DFT results

According to rMS-RPBEl, the (110) surface of iron monosilicide (FeSi) in Pm-3m (d_slab = 13.5 Å) has a work function of 4.83 eV.

At the GGA-PBEsol level, TaFePt2(100) in I4/mmm (d_slab = 5.7 Å) shows a magnetic moment of 0.62 μB per atom.

At the WC level, RuFeRhGa in F-43m (remark: doubtful: it includes the strain energy of another functional's geometry) shows a formation energy of -0.27 eV per atom.

At the GGA-PBEsol level, a neutral Si vacancy in CaYPd5Si2 in P4/mmm (36-atom supercell) shows a density of states within about 0.4 eV of the Fermi level of 0.458 states/eV per atom.

According to LDA, a Bi-for-Ti substitution in TiMnTe4 in P-3m1 (1 in every 4 substituted) has a density of states within about 0.4 eV of the Fermi level of 0.687 states/eV per atom, a spin polarisation near the Fermi level of -25.53 %, a net spin moment of the cell of 11.41 μB and a largest spin moment on one atom of 3.029 μB.

At the AM05 level, Cd2OS(110) in Cmc2_1 (d_slab = 10.5 Å) (remark: doubtful: the cells may differ in a second way, such as a distortion that only some of them made, so their differences needn't come from the stated change) shows an ionization energy of 5.48 eV.

At the GGA-PBEsol level, Ag2ZnSiO4(100) in I-4 (d_slab = 12.4 Å) shows an electron affinity of 5.78 eV.

At the GGA-PBEsol level, the (0001) surface of Ag3Zn3In in P63/m (11.6 Å film) shows a work function of 4.56 eV.

At the r2SCAN+D3(BJ) level, TaPtSe2Te2 in Pm shows a lattice constant a of 6.247 Å, a lattice constant b of 3.685 Å, a lattice constant c of 6.440 Å, a density of 8.840 g/cm³, a mean distance to the nearest neighbour of 2.584 Å and a β of the conventional cell of 91.03 °.

At the LDA level, IrRhGe4 in I4_1/amd shows a density of states within about 0.4 eV of the Fermi level of 0.424 states/eV per atom.

According to r2SCAN+rVV10, a Sn-for-Bi substitution (site 1 of 3) in ordered Hf0.25Zr0.75Bi in Pmmn (1 in every 16 substituted) has a density of states within about 0.4 eV of the Fermi level of 0.546 states/eV per atom.

At the GGA-PBEsol level, K4Pd2Te3Se in Cm shows an electron effective mass of 0.51 electron masses.

At the r²SCAN level, the (101) surface of Sr3Au2Sn in P4/mmm (3.6 Å film) shows a calculated band gap of 0.00 eV.

At the r2SCAN+SOC level, a Sn-for-Ti substitution in TiPd2 in I4/mmm (1 in every 9 substituted) shows a density of states within about 0.4 eV of the Fermi level of 0.584 states/eV per atom.

According to PET-OMAD-S (machine-learned potential), a neutral Rh vacancy (site 2 of 5) in WRh5 in Amm2 (36-atom supercell, W-rich conditions) has a formation energy of 1.86 eV.

According to HSE06+D3(BJ), trigonal selenium in P3_121 has a calculated widest gap near the Fermi level of 1.628 eV and a calculated gap between filled and empty levels of 1.628 eV. In the lab, Se (P3121) shows a band gap of 1.74 eV (hexagonal, 300 K).

At the HSE level, a Ni-for-Pt substitution in RuPt in P4/nmm (1 in every 16 substituted) shows a substitution energy of 0.45 eV.

According to PBEsol+D3(BJ), a two-dimensional crystal of 3R-Lu2CCl2 (number of layers: 2) has an electron effective mass of 0.28 electron masses.

At the TASK level, the (100) surface of V2AgO6 in P-1 (10.4 Å film) (remark: doubtful) shows a magnetic moment of 0.11 μB per atom.

At the r2SCAN+D3(BJ) level, an As-for-Se substitution (site 6 of 7) in ordered HfSe1.75Te0.25 in P3m1 (1 in every 21 substituted) shows a density of states within about 0.4 eV of the Fermi level of 0.157 states/eV per atom.

At the HSE level, La3Cu2Zn7(100) in C2/m (d_slab = 13.2 Å) shows a calculated band gap of 0.00 eV.

At the MACE-MPA-0 (machine-learned potential) level, SrAs3 in C2/m shows a formation energy of -0.61 eV per atom.

At the PET-MAD-S 1.6 (machine-learned potential) level, MgPd5Al4 in P4/mmm shows a formation energy of -0.88 eV per atom.

At the r2SCAN+D3(BJ)-ATM level, a C-for-N substitution (site 1 of 3) in HfNb2N3 in P-6m2 (1 in every 24 substituted) shows a substitution energy of 1.46 eV.

At the HSE level, a Si-for-Sb substitution (next to 4 Ga) in Ga3AlPSb3 in Amm2 (1 in every 12 substituted) shows a calculated widest gap near the Fermi level of 0.621 eV and a calculated gap between filled and empty levels of 0.000 eV.

According to MVS, MoAlN2(11-20) in P3m1 (d_slab = 9.0 Å) has a density of states within about 0.2 eV of the Fermi level of 0.296 states/eV per atom.

At the GGA-PBEsol level, Ge substituting for S (site 1 of 2) in 4H-ZnS in P63mc (1 in 16) (remark: doubtful: the moment doesn't fit the electron count, so bands are partly filled on this k-mesh) shows a net spin moment of the cell of 0.625 μB and a largest spin moment on one atom of 0.139 μB.

According to HSE06+D3(BJ), a Cd-for-Zn substitution (site 1 of 2) in Sn3ZnO4 in Amm2 (1 in every 4 substituted) has a calculated widest gap near the Fermi level of 0.716 eV and a calculated gap between filled and empty levels of 0.716 eV.

At the r2SCAN+rVV10 level, an Ag-for-Pb substitution (3-fold site) in minium (red lead) (1 in every 12 substituted) shows a substitution energy of 3.25 eV.

At the SCAN+rVV10 level, the (100) surface of IST (In3SbTe2) in Immm (d_slab = 6.5 Å) shows a work function of 4.46 eV.

According to GGA-PBEsol, Mg12PdIn3 in P4/mmm has a density of states within about 0.4 eV of the Fermi level of 0.414 states/eV per atom.

According to r²SCAN, an Au-for-Cd substitution in B1 cadmium selenide (1 in every 16 substituted) has a substitution energy of 1.71 eV.